Calculated properties

DFT (r2SCAN) predicts that a Ga atom (bonded to 4 O at 1.81 to 1.90 Å) in amorphous Ga-Zn oxide (Ga:Zn = 1:5) (defect-free, quenched sample 7) (remark: such values missed their lab check; a learned potential made the glass) has a gallium-71 quadrupolar coupling C_Q of -9.8 MHz and a quadrupolar asymmetry parameter ηQ of 0.30. B2GP-PLYP-D3(BJ)//ωB97X-D3(BJ) gives gaseous Zr(OMe)4(PH3) (name: tetramethoxo(phosphine)zirconium) (remark: not checked against measurements) a vertical ionisation energy (VIE) of 9.07 eV and an IE_ad (cation made up of loosely associated fragments) of 7.55 eV. detailed balance with unit sticking on rev-vdW-DF2 predicts that AlH(CH3)2 adsorbed on the Al/Ru-terminated RuAl(110) surface (remark: this method missed its lab check on binding energies; some starts fell apart, so it may be short-lived) has a log10 k_des (s⁻¹) at 200 °C of -11.5, a log10 k_des (s⁻¹) at 300 °C of -6.5 and a log10 k_des (s⁻¹) at 400 °C of -3.0. DFT (r2SCAN) gives the substitutional-interstitial V-O pair (V on the Cu site) in cubic Cu [Fm-3m] (108-site supercell, pair separation 3.01 Å, 3 common host neighbors, O coordinated by 6 Cu) (remark: not checked against measurements) an E_bind (> 0 attractive, < 0 repulsive) of -0.061 eV. DFT (r2SCAN) predicts that boundary diffusion of Sc in fcc Rh along the Σ11 (113)[1-10] symmetric tilt boundary (remark: this method missed its lab check) has a Q = E_f + Em along [1-10] (E_f = 0 if no defect must form) of 2.42 eV, a Q = E_f + Em along [33-2] (E_f = 0 if no defect must form) of 3.15 eV, a minimum activation energy over directions, referenced to bulk diffusion of -1.09 eV and a Qgb − Qv + E_seg (minimum over directions, E_seg < 0 for segregation) of -1.33 eV. DFT (r2SCAN) gives substitutional indium (In_Hf) near the interface in an amorphous HfO2-on-In2O3 stack, both layers amorphous (0.4 Å deep into the amorphous HfO2 from interface 1, 6-fold coordinated by O, Fermi level at a-In2O3 VBM, tetragonal In and hcp Hf as references) (remark: one site in one model; not checked against measurements) a defect formation energy in charge state +1 of 6.35 eV and a defect formation energy in charge state 0 of 7.13 eV. r²SCAN-D4/SMD//B3LYP-D4 gives the rupture of the silicon-silicon bond of SiH2-SiH2 by the aqueous OH⁻ anion in the SiH2(SiH2)4 ring used to model amorphous silicon (associative attack at 1 molar etchant, with 3 more water molecules included explicitly) (remark: this method missed its lab check) a Gibbs free energy of the reactant complex relative to the separated reactants at 25 °C of 29.6 kJ mol⁻¹, a free energy of the Si–O bond-forming transition state TS1 relative to the isolated reactants at 25 °C of 44.8 kJ mol⁻¹, a ΔG(INT1, adduct) at 25 °C relative to separated reactants of 27.4 kJ mol⁻¹, a G(TS2) − G(separated reactants) for the Si–Si bond-breaking step at 25 °C of 54.2 kJ mol⁻¹, a Gibbs energy of the 2nd intermediate with respect to the infinitely separated reactants at 25 °C (bond ruptured, new group attached to the centre) of 14.5 kJ mol⁻¹ and a ΔG‡ for H transfer via TS3 measured from the separated reactants at 25 °C of 14.9 kJ mol⁻¹. DFT (r2SCAN) predicts that a Ga atom (bonded to 4 O; 2.39 Å from the defect) at interstitial H (charge -1; as a hydroxyl; nearest metals Ga at 2.4 Å, Ga at 2.6 Å, Zn at 2.6 Å, Ga at 2.7 Å and Zn at 2.9 Å) in a-GaZnO (Ga:Zn = 5:1) (remark: such values missed their lab check; a learned potential made the glass; metals trap two of the electrons; includes a lasting rearrangement of the glass) has a gallium-71 quadrupolar coupling C_Q of 14.3 MHz and a quadrupolar asymmetry parameter ηQ of 0.65.